First-principles data

rev-vdW-DF2//r²SCAN+rVV10 run on bare GaAs(111)A(2×2) slab, reaction CBr4(g) → CBr3* + Br* (dissociative adsorption; CBr3 goes to the As atom and Br to the Ga atom) at two bonded surface atoms (bare Ga and bare As), 1.66 nm² cell (remark: not checked against measurements; other bonds change too) finished: reaction energy (from the separated reactants to the product) = -1.40 eV
rev-vdW-DF2 run on Hf(OtBu)4 adsorbed on bare β-Mo2N(001), coverage 0.69 per nm², intact (remark: the surface is metastable, as it has a lower form) finished: shortest bond from adsorbate O to surface Mo = 2.20 Å
PBE0-D3(BJ) run on gaseous ReO3(OtBu) finished: dipole moment = 5.13 D, HOMO energy = -9.26 eV, calculated HOMO-LUMO gap = 6.83 eV, zero-point energy = 357.1 kJ/mol, standard entropy at 298 K = 439 J/(mol K), harmonic wavenumber of the strongest infrared band = 959 cm-1
r²SCAN+rVV10 run on atomic H adsorbed on Mo(110), with half a layer of O in threefold hollows (2×1), coverage 0.89 per nm² finished: deformation energy of the surface = 0.04 eV, interaction energy of the deformed adsorbate and surface = -2.84 eV, nonlocal dispersion term of the adsorption energy = -0.05 eV, zero-point energy change on adsorption = 0.17 eV, highest harmonic wavenumber of the adsorbate = 1297 cm-1
r²SCAN + dilute-defect thermodynamics with r²SCAN vibrations run on tetragonal Al3Nb (space group I4/mmm, #139), aluminum vacancy defect, site of multiplicity 4 and symmetry -4m2, D022 structure (remark: this method missed its lab check on diffusion in compounds) finished: log10 of the equilibrium concentration per lattice site at 400 °C (stoichiometric crystal) = -18.4, log10 of the equilibrium concentration per lattice site at 400 °C (0.2 at.% excess Al) = -22.0, log10 of the equilibrium concentration per lattice site at 400 °C (0.2 at.% excess Nb) = -15.7
transition-state theory on optB88-vdW//r²SCAN+rVV10 run on bare TiN(100), reaction Mo(C6H6)2 → C12H11Mo* + H* (by C-H scission, on the surface's metal atoms) at a full inhibitor layer of bis(dimethylamino)dimethylsilane (bound by SiMe2(NMe2)2 → SiC4H12N* + C2H6N*; 1.1 per nm²), 1.78 nm² cell, gas at 10 Pa (remark: not checked against measurements; from a constrained structure, not a true saddle; its electronic state is in doubt; with estimated vibrations) finished: Arrhenius activation energy of the reaction from the adsorbed state (250 °C) = 1.89 eV, log10 of the rate constant of the reaction from the adsorbed state in s⁻¹ (250 °C) = -5.4
PBEsol ΔSCF on r²SCAN+rVV10 geometries run on dehydrated amorphous SiO2 surface exposing strained silicon atoms and bearing 1.4 free OH groups per square nanometer, surface Si atom (bonded to 3 O, and to O of the adsorbate; 1.5 Å below the adsorbate-free surface's top heavy atom) beside reacted hexafluoroacetylacetone (enol) (split into C5HF6O2 (on Si) and H (on O)), coverage 0.69 per nm² (remark: its lab check passed, but had no case like this; one small patch, and a learned potential made the glass; the surface is metastable, as it has a lower form; other products may be lower) finished: core-level Si 2p3/2 binding energy (from the vacuum level of the adsorbate-free surface, calibrated to one measured line) = 108.99 eV, core-level Si 2p3/2 binding-energy shift (relative to the substrate's own line) = 0.41 eV
r2SCAN run on hexagonal Hf5CuSb3 (space group P6_3/mcm, #193), r2SCAN structure finished: ballistic conductance per area (across the (0001) plane) = 0.472 ×10¹⁵ S/m², ballistic conductance per area (across the (10-10) plane) = 0.240 ×10¹⁵ S/m², ballistic conductance per area (across the (11-20) plane) = 0.246 ×10¹⁵ S/m², ballistic conductance per area (across the (10-11) plane) = 0.408 ×10¹⁵ S/m²
r²SCAN+rVV10//rev-vdW-DF2 run on C2H5 on the Al-terminated CuAl2(001) slab (θ phase, initial O adatom density 10.9 per nm²), 1.46 nm² cell (remark: the same calculation in rev-vdW-DF2 missed its lab check on clean surfaces; the surface itself rearranges; an adsorbed state may be short-lived; the layer has a lower arrangement that the search missed; may include a further rebuilding of the surface) finished: formation energy (against CH4(g) and H2(g)) = 0.40 eV, change in adsorption energy from the clean surface (positive if weaker) = -0.61 eV
rev-vdW-DF2 run on substitutional defect Cl_Se in an unsupported GaSe sheet one monolayer thick (remark: such values missed their lab check) finished: transition level above valence band (+1/0) = 1.45 eV, transition level below conduction band (+1/0) = 0.41 eV, transition level relative to the vacuum level (+1/0) = -4.56 eV, transition level above valence band (0/-1) = 1.56 eV, transition level below conduction band (0/-1) = 0.30 eV, transition level relative to the vacuum level (0/-1) = -4.46 eV
rev-vdW-DF2 run on the reaction cyclo[C(CHCH2)CHCHCHCH]* → cyclo[C(CCH2)CHCHCHCH]* + H* on Al/Ir-terminated IrAl(110) (remark: this method missed its lab check) finished: activation barrier from the adsorbed reactant = 1.03 eV
LDA run on Pca2₁ ZrO2 with 6.25% Si on the cation sites, (001) film at -1% biaxial strain, one quasi-random Zr30Si2O64 cell (remark: not checked against measurements) finished: lattice constant a = 5.184 Å, lattice constant b = 4.954 Å, lattice constant c = 5.044 Å